Simulation summary

DFT (LDA) predicts that a substitutional O impurity at the N site (site 3 of 8) in TaNbN2 (P3m1, no. 156) (12.5% O doping) has a density of electronic states g(E) within roughly 0.4 eV on either side of the Fermi level of 0.286 states/eV per atom. DFT-r2SCAN predicts that a neutral Zn vacancy (site 1 of 6) in Zn6SSe2Te3 (P3m1, no. 156) (supercell of 36 atoms) (remark: doubtful) has a total spin magnetic moment of the cell of 0.352 μB and a maximum site-projected spin moment of 0.040 μB. r²SCAN+D3(BJ)-ATM predicts that a substitutional W impurity at the Nb site in BiNbO4 (C2/c, no. 15) (substituted fraction x = 1/4) has a total spin magnetic moment of the cell of 1 μB and a maximum site-projected spin moment of 0.450 μB. PET-MAD-S 1.6 (machine-learned potential) gives ZnNbF6 (R-3, no. 148) a second-order elastic constant C44 of 39.76 GPa, a Poisson's ratio from the Hill-averaged bulk and shear moduli of 0.144, a longitudinal acoustic velocity (polycrystalline average) of 3.737 km s⁻¹, a speed of sound (shear waves, polycrystal) of 2.410 km s⁻¹ and a Debye temperature (elastic) of 332.6 K. DFT-PBEsol predicts that a thin film exposing the (110) face of Hf2MnRh (thickness ≈ 9 Å, Cu substituted for the outermost Mn) has a theoretical VBM–CBM gap of 0.00 eV. DFT-r2SCAN predicts that B2NP(100) surface (P-4m2, no. 115) (13.0 Å thick film) has a CBM depth below vacuum of 4.64 eV. DFT-HSE06 gives a neutral P vacancy (site 2 of 2) in Al4NP2As (Cm, no. 8) (supercell of 32 atoms) a theoretical widest gap in the density of states around EF of 0.527 eV, a theoretical energy of the lowest unoccupied state relative to the highest occupied state of 0.254 eV, a total spin magnetic moment of the cell of 1 μB and a maximum site-projected spin moment of 0.121 μB. HISS predicts that Al6PAs5 (C2, no. 5) has a me* of 0.30 m_e. DFT-PBEsol gives a neutral N vacancy (next to 3 Hf and 3 Zr) in HfZr2TiN4 (P3m1, no. 156) (supercell of 32 atoms) a density of electronic states g(E) within roughly 0.4 eV on either side of the Fermi level of 0.334 states/eV per atom. DFT-r2SCAN gives a neutral Te vacancy (site 2 of 2) in BaSrTe2 (R3m, no. 160) (28 atoms per supercell, pure elements as reference) a ΔEf of 4.63 eV. DFT-HSE06 predicts that FeCo3(11-20) surface (R-3m, no. 166) (4.9 Å thick film) has a density of electronic states g(E) within roughly 0.2 eV on either side of the Fermi level of 0.195 states/eV per atom, a spin polarisation of the electronic states near the Fermi level of 41.54 % and a maximum site-projected spin moment of 3.373 μB. r²SCAN+D3(BJ) gives an ultrathin sheet of TaSn2S4Se2 (Cm, no. 8) (layer number N = 1) (remark: doubtful: it includes the strain energy of another functional's geometry) an enthalpy of formation of -0.59 eV/atom. B3PW91 predicts that P substituting for S (next to 3 Cr and 1 In) in CuInCr4S8 (F-43m) (1 in 16) has a theoretical widest gap in the density of states around EF of 0.569 eV, a theoretical energy of the lowest unoccupied state relative to the highest occupied state of 0.000 eV, a total spin magnetic moment of the cell of 23 μB and a maximum site-projected spin moment of 3.045 μB. DFT-HSE06 predicts that a substitutional P impurity at the O site (next to 1 Fe and 3 Ti) in ferropseudobrookite (FeTi2O5) (substituted fraction x = 1/30) has a theoretical energy of the lowest unoccupied state relative to the highest occupied state of 0.558 eV, a total spin magnetic moment of the cell of 25 μB and a maximum site-projected spin moment of 3.862 μB. DFT-r2SCAN predicts that YMg7C8N16 (C2/m, no. 12) (close dopant pair) has a shortest Y···Y pair distance d_min of 3.212 Å. r²SCAN+D3(BJ) predicts that neutral interstitial F in TiMoS2Se2 (P3m1, no. 156) (supercell of 24 atoms) (remark: doubtful: the cell, or its vacuum, may be too small for this result) has a maximum host-atom displacement Δr_max of 0.749 Å. DFT-PBEsol predicts that Pt2AgB (R3m, no. 160) has a volume per atom of 14.0 Å^3/atom. GAM gives In2AsSb (I-42d) a volume per atom of 34.6 Å^3/atom. DFT-HSE06 gives Se substituting for As (site 2 of 4) in In2AlAs2Sb (Cm) (12.5% Se) a theoretical widest gap in the density of states around EF of 0.240 eV and a theoretical energy of the lowest unoccupied state relative to the highest occupied state of 0.000 eV. WC gives a neutral In vacancy in Sr3PtIn3Sn2 (P31m) (27-atom cell, from the pure elements) (remark: doubtful: it includes the strain energy of another functional's geometry) a ΔEf of 1.58 eV. MEAM (force field) gives FeCoNi10 (C2/m, no. 12) a bulk modulus B0 of 187 GPa. HSE06+D3(BJ) predicts that an ultrathin sheet of ZrTi2Sn2S10 (C2/m, no. 12) (layer number N = 1) (remark: doubtful: it includes the strain energy of another functional's geometry) has an enthalpy of formation of -1.07 eV/atom. r²SCAN+rVV10 gives a substitutional Ag impurity at the Pb site (8-fold site) in orthorhombic PbZrO3 (substituted fraction x = 1/8) a theoretical widest gap in the density of states around EF of 3.024 eV and a theoretical energy of the lowest unoccupied state relative to the highest occupied state of 0.159 eV. DFT-HSE06 gives a neutral O vacancy (site 5 of 5) in Sr4Ti4O11 (Pmm2, no. 25) (supercell of 38 atoms) (remark: doubtful) a total spin magnetic moment of the cell of 3.981 μB. optB88-vdW gives a neutral Ge vacancy in ZrTiGe2Te2 (P4mm, no. 99) (24 atoms per supercell, pure elements as reference) (remark: doubtful: it includes the strain energy of another functional's geometry) a ΔEf of 1.21 eV. DFT-r2SCAN gives a substitutional N impurity at the O site (6-fold site) in hexagonal perovskite Ba3LaRu2O9 (substituted fraction x = 1/18) a theoretical energy of the lowest unoccupied state relative to the highest occupied state of 0.176 eV. DFT-r2SCAN gives CaZn2Bi2(11-20) surface (P-3m1, no. 164) (9.1 Å thick film) an avg. NN distance rNN of 2.832 Å, a slab thickness d between the centres of the outermost atoms of 7.508 Å and a separation of the closest pair of atoms of 2.714 Å. DFT (LDA) gives the (100) surface of CaRhGa3 (I4mm) (12.6 Å film) (remark: doubtful: the cell's symmetry or starting geometry may have kept it from a lower structure) an E_vac − EF of 3.88 eV. DFT-PBEsol gives NbPd8(100) surface (I4/mmm, no. 139) (16.5 Å thick film) an E_surf of 2.14 J m⁻². DFT-PBEsol gives a substitutional Ir impurity at the Rh site in RhInBi (F-43m, no. 216) (substituted fraction x = 1/8) a substitution energy of 0.58 eV. DFT-PBEsol predicts that ZrPd2Au (I4/mmm, no. 139) (remark: without LO-TO splitting) has a highest Γ-point phonon frequency of 182 cm^-1. DFT-PBEsol gives a substitutional P impurity at the Se site in a sheet of HfPtS3Se (25% P doping) a total spin magnetic moment of the cell of 1 μB and a maximum site-projected spin moment of 0.351 μB.